First-principles data

Within harmonic transition-state theory on optB88-vdW//rev-vdW-DF2, loss of the cyclic CCH₂CH₂CHCHCH₂CH₂CH ligand from adsorbed Ir(cyclo-CCH₂CH₂CHCHCH₂CH₂CH) to the Ir(111) surface, leaving Ir* (remark: the same calculation in rev-vdW-DF2 missed its lab check on barriers; the barrier may be too low, as DFT didn't follow the whole path; a much lower path may exist; DFT didn't follow the whole path) is found to have a log10(k_f/s⁻¹) at 200 °C of -4.0, a log10(k_f/s⁻¹) at 300 °C of -0.9, a log10(k_f/s⁻¹) at 400 °C of 1.3 and a log10 of the site-normalized backward rate constant in s⁻¹ at unit coverages, 300 °C of 8.9.
Within DFT-r2SCAN, an O atom (bonded to 1 In, 1 Ga and 2 Zn; to 1 In, 1 Ga and 1 Zn without the defect; 3.05 Å from the defect) at an O vacancy (charge 0; the missing O was bonded to 1 In and 2 Zn; nearest metals Zn at 1.6 Å, In at 1.8 Å, Zn at 2.1 Å, Zn at 3.8 Å and In at 4.0 Å) in low-density a-InGaZnO₄ model with ρ = 5.24 g·cm⁻³ (remark: such values missed their lab check; a learned potential made the glass) is found to have a ¹⁷O quadrupole coupling C_Q (eQV_zz/h) of -3.89 MHz and a η_Q of 0.40.
an N vacancy with added O near the interface of Al2O3 on GaN(0001) (1.5 Å into the GaN from interface 1, the Ga face, (0001), of GaN against Al2O3) was studied in HISS (remark: one site in one model; the same calculation in HSE06 missed its lab check), where its E_t − E_v (+1/-1), GaN equals 3.83 eV.
Within RPBE//rev-vdW-DF2, the reaction cyclo[C(CH2CH3)CH2CH2CH2CH2CH]* → cyclo[C(CH2CH3)CH2CH2CH2CHCH]* + H* on Ru(0001) is found to have an apparent activation energy relative to the gas-phase reactant of 0.66 eV.
Within DFT-r2SCAN, an O atom (bonded to 1 In and 3 Zn; 3.07 Å from the defect) at interstitial H (charge +1; as a hydroxyl; nearest metals Zn at 2.2 Å, Zn at 2.5 Å, In at 2.6 Å, In at 2.7 Å and Ga at 2.9 Å) in a-InGaZnO (In:Ga:Zn = 5:1:6) (remark: such values missed their lab check; a learned potential made the glass) is found to have a ¹⁷O quadrupole coupling C_Q (eQV_zz/h) of 3.41 MHz and a η_Q of 0.36.
Within DD-PBE0 on HSE06 geometries, Co replacing Hf in monoclinic hafnia (charge +2, spin 3/2, about C1 symmetry, nucleus: O with 3 Hf at 2.06 to 2.12 Å, 5.2 Å from the atom with the most spin) (remark: a lower, rearranged state exists; the ground state is unsure) is found to have a ¹⁷O hyperfine coupling (A_xx + A_yy + A_zz)/3 of -4.28 MHz, an axial component of the ¹⁷O hyperfine tensor, (A∥ − A_iso)/2 of -5.30 MHz, an electric quadrupole interaction constant eQV_zz/h of O-17 of -0.80 MHz and a net unpaired spin inside the atomic Voronoi polyhedron of 0.093 electrons.
the reaction Mo(N(CH3)2)3(NH3)* → Mo(N(CH3)2)3* + NH3* on Mo/N-terminated β-Mo2N(001) was studied in harmonic transition-state theory on optB88-vdW//rev-vdW-DF2 (remark: the same calculation in rev-vdW-DF2 missed its lab check on barriers), where its log10(k_f/s⁻¹) at 200 °C equals 6.5, its log10(k_f/s⁻¹) at 300 °C equals 7.7 and its log10(k_f/s⁻¹) at 400 °C equals 8.6.
heavily doped GaAs (F-43m) with 3.7% substitution of Ga by Zn ([Zn] = 8.1×10²⁰ cm⁻³) (periodic array of neutral dopants, at the undoped r2SCAN lattice, no spin-orbit coupling) was studied in HSE06 on r²SCAN geometries (remark: not checked against measurements), where its E_VBM − E_F (pristine host, rigid bands, equal hole concentration) equals 0.255 eV and its D(E_F) for rigid bands of the pure host at matched hole density equals 5e+21 per eV per cm³.
An In atom (with a share of the trapped electrons; neighbours O at 2.16, 2.23, 2.33 and 2.55 Å; nearest metal In at 3.20 Å; 3.32 Å from the defect) at interstitial H (charge -1; as a hydroxyl; nearest metals In at 2.5 Å, In at 2.8 Å, In at 2.8 Å, Ga at 2.8 Å and Zn at 2.9 Å) in a-InGaZnO (In:Ga:Zn = 10:1:1) was studied in DFT-r2SCAN (remark: not checked against measurements; a learned potential made the glass; it may ionize in a larger cell; metals trap two of the electrons, and in HSE06 such forms are almost never as stable as charge +1; includes a lasting rearrangement of the glass; without the cell's charged background, about 0.2 eV higher per unit of positive charge; with the core hole its sign may differ), where its In 1s XPS binding energy shift (initial-state approximation) referenced to the mean of all In sites in the defect-free film equals 0.15 eV and its initial-state ΔBE(In 1s) vs. the same atom without the defect equals 0.11 eV.
An H atom (of a hydroxyl; nearest O at 0.991 and 1.75 Å; its O has In at 2.17 Å (which has 5 O), In at 2.23 Å (6 O)) at interstitial H (charge -1; as a hydroxyl; nearest metals In at 2.6 Å, In at 2.8 Å, Ga at 2.9 Å, Ga at 3.0 Å and Ga at 3.4 Å) in amorphous In-Ga oxide (In:Ga = 1:2) was studied in HSE06 on r²SCAN geometries (remark: such values missed their lab check, which had only other elements; a learned potential made the glass; metals trap two of the electrons, and in HSE06 such forms are almost never as stable as charge +1), where its ²H quadrupole coupling constant C_Q equals 0.220 MHz and its η_Q equals 0.06.
the reactant complex of the gas-phase reaction Al(CH3CH(CH3)O)(CH3)2 + cyclo[OSiH2OSiH2] → Al(OSiH2OSiH2OCH(CH3)2)(CH3)2 (singlet; second reactant: a molecular model of a siloxane ring of two Si; surface modeled: silica) was studied in r²SCAN-D4//ωB97X-D3(BJ) (remark: not checked against measurements), where its relative enthalpy at 298 K (vs. separated reactants) equals -94.7 kJ mol⁻¹.
Within DFT-r2SCAN, H at an interstitial site in RuSi (ruthenium monosilicide) (Pm3̄m, No. 221) (most stable site, H next to 2 Ru and 2 Si, H taken from H2 gas) (remark: not checked against measurements) is found to have a solution energy without ZPE correction of 1.91 eV and a dissolution energy including zero-point vibrational energy of 2.00 eV.
Within DFT-HSE06, N on Si's site in diamond cubic Si (Fd-3m) (in its lowest form at each charge) is found to have a (0/-) thermodynamic transition level above the valence band edge of 0.91 eV, a d(E_T − E_V)/dp, 0/-1 level of -18 meV/GPa and a pressure coefficient of E_C − ε(0/-1) of 1 meV/GPa.
Within r²SCAN + transition-state theory with a kT/h prefactor, a Si dangling bond (backed by three Si) near the interface of Si2N2O on Si(001) (1.0 Å into the Si from interface 2, total charge -1, reaction: Si-H + H in a bond of the channel → bare Si + H2) (remark: one path at one site in one model; the bonds that change differ from those named; the products have a lower arrangement; the same calculation in HSE06 missed its lab check) is found to have a log10 of the backward rate constant in s⁻¹, including ZPE correction, at 125 °C of 3.9 and a log10 of the backward rate constant in s⁻¹, including ZPE correction, at 400 °C of 7.8.
Within rev-vdW-DF2, the reaction TaI5(g) + 13/8 Si2Cl6(g) + 39/8 H2(g) → TaSi2(s) + 5/4 SiI4(g) + 39/4 HCl(g) (remark: this method missed its lab check, putting depositions too far uphill) is found to have a ΔE_elec of reaction of 5.96 eV, a ΔG_rxn (200 °C, each gas at 1 bar) of 3.44 eV, a ΔG_rxn (300 °C, each gas at 1 bar) of 2.93 eV and a ΔG_rxn (400 °C, each gas at 1 bar) of 2.42 eV.
Si on the Rh site in RhSi (rhodium silicide) (P2₁3, No. 198) was studied in LAK + defect scattering theory (remark: not checked against measurements; only the initial slope, as a whole at.% may add far less; may not be converged with the cell's size), where its specific residual resistivity (dilute limit) equals 762 μΩ cm per at.%.